Calculated properties

NbW2 (P-3m1), (10-10) surface, 7.8 Å film by r2SCAN+SOC -> near-Fermi-level density of states (DOS, window half-width ≈ 0.2 eV) 0.857 states/eV per atom
Mn3Au4 (I4/mmm), Ti substitutional on Mn (14-fold site), 1 in 15 by DFT-PBEsol (remark: not the ground state) -> substitution energy E_sub -1.11 eV
U2Cu4As5 (I4/mmm) by DFT-PBEsol -> cell volume per atom 16.8 Å3/atom
CaAgF3 (R3c), neutral Ca vacancy, 30-atom cell, from the pure elements by r2SCAN+rVV10 (remark: doubtful: it includes the strain energy of another functional's geometry) -> formation enthalpy 10.34 eV
Nb, Cr on a lattice site, 1 in 32 by SevenNet-l3i5 (machine-learned potential) -> substitution energy E_sub 0.67 eV
Pd3NiS4 (P42/m) by MACE-MPA-0 (machine-learned potential) -> Hill-averaged shear modulus GH 29.87 GPa, Young's modulus E in the Hill approximation 82.24 GPa, second-order elastic constant C11 147.8 GPa, second-order elastic constant C12 82.70 GPa, second-order elastic constant C13 88.67 GPa, second-order elastic constant C33 194.5 GPa
Co3Ni (R-3m), (11-20) surface, 6.1 Å film by HSE03 -> WF 4.20 eV
Sc6N5 (C2/m) by vdW-DF3-opt2 -> near-Fermi-level density of states (DOS, window half-width ≈ 0.4 eV) 0.238 states/eV per atom
CsRb3Cd2Sn2Te8 (P222) by optB86b-vdW (remark: doubtful: it includes the strain energy of another functional's geometry) -> energy relative to the composition-weighted average of Rb2CdSnTe4 and Cs2CdSnTe4 in their I-42m forms 1.951 meV/atom
beta2-Na2ThF6, (10-10) surface, 20.7 Å film by OFR2 -> electron affinity 1.10 eV
Rb2MgClBr3 (Immm), (100) surface, 10.0 Å film by DFT-HSE06 -> mean nearest-neighbour distance 2.827 angstrom, slab thickness d between the centres of the outermost atoms 7.885 angstrom, separation of the closest pair of atoms 2.423 angstrom
Ti2Co4Al3 (P-3m1) by DFT-HSE06 -> near-Fermi-level density of states (DOS, window half-width ≈ 0.4 eV) 0.226 states/eV per atom, degree of spin polarisation around EF 72.01 %, maximum atom-resolved spin moment 1.659 μ_B
MgAgLa4HgSn (Pmmm) by OFR2 -> near-Fermi-level density of states (DOS, window half-width ≈ 0.4 eV) 0.960 states/eV per atom
Ni3Ga2Al (P4/mmm), (110) surface, 8.1 Å film by DFT-HSE06 (remark: doubtful) -> WF 4.77 eV
In7FeSe8 (P3m1), close pair by r2SCAN+D3(BJ) -> length of lattice vector a 8.035 angstrom, cell length c 16.73 angstrom, closest separation of the Fe atom pair 2.625 angstrom
TiNiAl2 (P3m1), Au substitutional on Ni, 1 in 9 by DFT (LDA) (remark: doubtful: it includes the strain energy of another functional's geometry) -> substitution energy E_sub 0.20 eV